1T-HfS<sub>2</sub> (No. 164), 2D slab, 1L by PBE+D3(BJ) → cleavage energy 0.39 J/m²
α-Bi<sub>2</sub>Se<sub>3</sub>, 2D slab, 2L by r2SCAN+D3(BJ) → cleavage energy 0.32 J/m²
ordered InSe<sub>0.5</sub>S<sub>0.5</sub> (No. 156), 2D slab, 3L by PBE+D3(BJ) → cleavage energy 0.30 J/m²
NiGa<sub>2</sub>S<sub>4</sub> (No. 164), 2D slab, 1L by PBE+D3(BJ) (remark: not the ground state) → cleavage energy 0.31 J/m²
ordered Zr<sub>0.5</sub>Ti<sub>0.5</sub>PCl (No. 6), 2D slab, 3L by rVV10 → cleavage energy 0.38 J/m²
1T-SnSe2 (P-3m1), sheet, 1 layer by vdW-DF-cx → cleavage energy 0.32 J/m²
ordered MoS<sub>1.5</sub>Se<sub>0.5</sub> (No. 11), 2D slab, 2L by r2SCAN+D3(BJ) → cleavage energy 0.45 J/m²
ordered HfSnS<sub>1.5</sub>Se<sub>2.5</sub> (No. 8), 2D slab, 1L by r2SCAN+D3(BJ) → cleavage energy 0.31 J/m²
BiSbTe<sub>3</sub> (No. 12), 2D slab, 1L by PBE+D3 → cleavage energy 0.39 J/m²
Hf2ZrS4Se2 (C2/m), sheet, 1 layer by PBE+D3(BJ) → cleavage energy 0.41 J/m²
AlOCl (Pmmn), sheet, 3 layers by PBE+D3(BJ) → cleavage energy 0.24 J/m²
Zn2PI (R3m), sheet, 1 layer by PBE+D3(BJ) → cleavage energy 0.32 J/m²
PbSiAs<sub>2</sub> (No. 160), 2D slab, 2L by PET-OMat-S+D3(BJ) (machine-learned potential) → cleavage energy 0.25 J/m²
CdI2-type PtSe<sub>2</sub>, 2D slab, 1L by LDA (VWN) (remark: doubtful: it includes the strain energy of another functional's geometry) → cleavage energy 0.40 J/m²
PbSnO<sub>2</sub> (No. 129), 2D slab, 4L by PET-MAD-S 1.6+D3(BJ) (machine-learned potential) → cleavage energy 0.41 J/m²
InGaS2 (R3m), sheet, 3 layers by PET-OMat-S+D3(BJ) (machine-learned potential) → cleavage energy 0.31 J/m²
tetragonal barium tetrafluorostannate, sheet, 2 layers by PBE+D3(BJ) → cleavage energy 0.28 J/m²
BiSbSeTe2 (R3m), sheet, 1 layer by SevenNet-0+D3(BJ) (machine-learned potential) → cleavage energy 0.47 J/m²
ordered MoS<sub>0.5</sub>SeTe<sub>0.5</sub> (No. 11), 2D slab, 2L by r2SCAN+D3(BJ) → cleavage energy 0.42 J/m²
SnZnSe2 (R3m), sheet, 3 layers by SevenNet-0+D3(BJ) (machine-learned potential) → cleavage energy 0.35 J/m²
SnCuO2 (P4mm), sheet, 2 layers by rVV10 → cleavage energy 0.42 J/m²
BN (Fmm2), sheet, 5 layers by rev-vdW-DF2 (remark: doubtful) → cleavage energy 0.37 J/m²
NbSTe (No. 160), 2D slab, 3L by PBE+D3(BJ) → cleavage energy 0.68 J/m²
ordered In<sub>0.5</sub>Ga<sub>0.5</sub>Se (No. 160), 2D slab, 2L by PBEsol+D3(BJ) → cleavage energy 0.51 J/m²